First-principles data

Compound & Space group & Theory & Result \\
\hline
WPd6Au & P4/mmm, tetragonal & r²SCAN & worst-axis ρ_0λ 80.2 ×10⁻¹⁶ Ω m² \\
Ca2MgZn4In3 & P-4m2, tetragonal & r²SCAN & worst-axis ρ_0λ 18.2 ×10⁻¹⁶ Ω m² \\
NbMnAs2 & Pnma, orthorhombic & r²SCAN & worst-axis ρ_0λ 155 ×10⁻¹⁶ Ω m² \\
ordered Ba0.75Sr0.25 & P4/mmm, tetragonal & r²SCAN & worst-axis ρ_0λ 62.5 ×10⁻¹⁶ Ω m²; spin polarization of the current 24 % \\
Zr10RhSb5 & I422, tetragonal & r²SCAN & worst-axis ρ_0λ 55.2 ×10⁻¹⁶ Ω m² \\
Ta3VB8 & P6/mmm & r²SCAN & worst-axis ρ_0λ 9.45 ×10⁻¹⁶ Ω m² \\
Ca2LaIr2 & Immm, orthorhombic & r²SCAN & worst-axis ρ_0λ 29.6 ×10⁻¹⁶ Ω m² \\
Pt3Ga5Ge & C2/c & r²SCAN & worst-axis ρ_0λ 12.2 ×10⁻¹⁶ Ω m² \\
Ca3PtZn8 & R-3m, rhombohedral & r²SCAN & worst-axis ρ_0λ 15.1 ×10⁻¹⁶ Ω m² \\
La2Pd4Ga3 & Cmce, orthorhombic & r²SCAN & worst-axis ρ_0λ 25.9 ×10⁻¹⁶ Ω m² \\
RuRh2IrGa4 & R-3m & r²SCAN & worst-axis ρ_0λ 19.5 ×10⁻¹⁶ Ω m² \\
SrY(BO3)2 & R-3, rhombohedral & r²SCAN & worst-axis ρ_0λ 117 ×10⁻¹⁶ Ω m²; spin polarization of the current -100 % \\
BaScSb & I4/mmm, tetragonal & r2SCAN+rVV10 & worst-axis ρ_0λ 177 ×10⁻¹⁶ Ω m²; spin polarization of the current 54 % \\
ScZrGe2 & Amm2, orthorhombic & r²SCAN & worst-axis ρ_0λ 46.5 ×10⁻¹⁶ Ω m² \\
V2FeCo2 & Cmc21 & r²SCAN & worst-axis ρ_0λ 77.1 ×10⁻¹⁶ Ω m² \\
Y3CoAl3Si2 & P-62m & r²SCAN & worst-axis ρ_0λ 37.3 ×10⁻¹⁶ Ω m² \\